Task: estimate the HSE06 result for a vacancy of Sn in rutile SnO2 in P42/mnm (net spin 1 μB at charge -1 and 2 μB at charge -2, in a metastable form at charge -1) (remark: may be a broken-symmetry spin state; one charge is never the lowest (negative U)).
Answer: ΔQ (-1/-2) 2.79 amu^½ Å and max. atomic displacement, -1/-2 0.15 Å

Task: estimate the DD-r2SCAN result for a pair made of a vanadium-for-silicon substitution and a vacant carbon site in 4H-silicon carbide (h site of C, k site of Si, net magnetization 0 μB in the -1 charge state and 1 μB in the -2 charge state, -1 charge state in a metastable structure) (remark: may be a broken-symmetry spin state).
Answer: ΔQ (-1/-2) 1.22 amu^½ Å and max. atomic displacement, -1/-2 0.13 Å

Q: What does HISS give for a pair made of a tantalum-for-hafnium substitution and the hydrogen interstitial (Ta_Hf–H_i) in HZO in Pc (spin state with total moment 0 μB for defect charge -2 and 1 μB for defect charge -3)?
A: The ΔQ (-2/-3) is 2.37 amu^½ Å and the max. atomic displacement, -2/-3 is 0.20 Å.

Task: estimate the HSE06 result for C interstitial near the nitrided SiO2/4H-SiC interface on the polar (0001) and (000-1) faces (2.2 Å into the amorphous SiO2 from interface 2, the C face, (000-1), of 4H-SiC against nitrided SiO2, bonded to 1 O + 1 Si at charge +2, bonded to 1 O + 2 Si at charge -2) (remark: one site in one model; one charge is only metastable; includes a wider rearrangement of the stack; its rebonding leaves an atom further out short of a bond; the defect moves or rebonds away from this site; not converged with the cell's size; this method missed its lab check; includes rebonding).
Answer: ΔQ (0/-1) 9.5 amu^½ Å

Task: estimate the DD-r2SCAN result for a pair made of arsenic on a lattice site and the hydrogen interstitial (As_C–H_i) in carbon in Fd-3m (net spin moment: 1 μB for charge +1, 0 μB for charge 0, metastable defect configuration for charge 0) (remark: the pair isn't bound at some charges).
Answer: ΔQ (+1/0) 0.50 amu^½ Å and max. atomic displacement, +1/0 0.16 Å

Q: What does HISS give for a pair made of bismuth on a lattice site and platinum on a lattice site (BiSi–PtSi) in c-silicon (spin state with total moment 0 μB for defect charge +1 and 1 μB for defect charge 0) (remark: the spin is unsure)?
A: The ΔQ (+1/0) is 8.13 amu^½ Å and the max. atomic displacement, +1/0 is 0.39 Å.

Task: estimate the HSE06 result for Si on Al's site near the interface of Al2O3 on Si(001) (1.6 Å inside the a-Al2O3 layer, measured from interface 2 at the lower Si (001) face, site with 4 O neighbours) (remark: one site in one model; one charge is only metastable; the glass itself may hold the carrier; this method missed its lab check; includes rebonding).
Answer: ΔQ (+1/-1) 10.9 amu^½ Å

Task: estimate the HSE06 result for a pair made of a phosphorus-for-silicon substitution and a phosphorus-for-silicon substitution (PSi–PSi) in beta-silicon nitride (net spin moment: 1 μB for charge +1, 0 μB for charge 0, metastable defect configuration for charge 0) (remark: one charge is never the lowest (negative U)).
Answer: ΔQ (+1/0) 2.65 amu^½ Å and max. atomic displacement, +1/0 0.54 Å

Q: What does HSE06 give for interstitial H near the GeO2/Ge(001) interface (0.1 Å into the Ge from interface 2, bonded to 1 O at charge +1, bonded to 1 O at charge -1) (remark: one site in one model; one charge is only metastable; the H stays a proton, with its electrons on the stack's own atoms; this method missed its lab check; includes rebonding)?
A: The ΔQ (+1/0) is 9.6 amu^½ Å.

Q: What does DD-r2SCAN give for a pair made of a manganese-for-gallium substitution and a tin-for-gallium substitution (MnGa–SnGa) in wurtzite gallium nitride (spin state with total moment 4 μB for defect charge +1 and 5 μB for defect charge 0)?
A: The ΔQ (+1/0) is 1.38 amu^½ Å and the max. atomic displacement, +1/0 is 0.16 Å.

Task: estimate the HSE06 result for a pair made of a titanium-for-hafnium substitution and a vacant oxygen site (TiHf–VO) in baddeleyite-type hafnium oxide (oxygen site having 3 hafnium neighbours, mean distance 2.08 Å, excess of spin-up over spin-down worth 2 μB at charge 0 and 1 μB at charge -1, charge -1 relaxed to a metastable form).
Answer: ΔQ (0/-1) 3.26 amu^½ Å and max. atomic displacement, 0/-1 0.19 Å

Task: estimate the HISS result for an aluminum-for-titanium substitution (AlTi) in antiferrodistortive strontium titanate (spin state with total moment 1 μB for defect charge 0 and 0 μB for defect charge -1) (remark: one charge is never the lowest (negative U); depends on the cell's size; may include a distortion of the host itself).
Answer: ΔQ (0/-1) 2.56 amu^½ Å and max. atomic displacement, 0/-1 0.17 Å

Task: estimate the HISS result for a titanium-for-molybdenum substitution (TiMo) in 2H-molybdenum disulfide in P6_3/mmc (spin state with total moment 1 μB for defect charge -1 and 0 μB for defect charge -2) (remark: an unsure charge correction).
Answer: ΔQ (-1/-2) 0.69 amu^½ Å and max. atomic displacement, -1/-2 0.03 Å

Task: estimate the DD-r2SCAN result for a vacant oxygen site (VO) in cubic scandium oxide (spin state with total moment 0 μB for defect charge +2 and 1 μB for defect charge +1).
Answer: ΔQ (+2/+1) 2.02 amu^½ Å and max. atomic displacement, +2/+1 0.15 Å

Q: What does r2SCAN give for Al on Si's site next to Zr on Si's site in alpha-quartz SiO2 in P3221 (net spin 2 μB at charge +1 and 1 μB at charge 0, in a metastable form at charge 0) (remark: it has rearranged away from the named sites; the same atoms are lower as another defect; one charge would lose its carrier to a band)?
A: The ΔQ (+1/0) is 14.59 amu^½ Å and the max. atomic displacement, +1/0 is 1.35 Å.

Task: estimate the r2SCAN result for a silver-for-gallium substitution (AgGa) in zinc-blende gallium arsenide (spin state with total moment 2 μB for defect charge 0 and 1 μB for defect charge -1).
Answer: ΔQ (0/-1) 1.72 amu^½ Å and max. atomic displacement, 0/-1 0.06 Å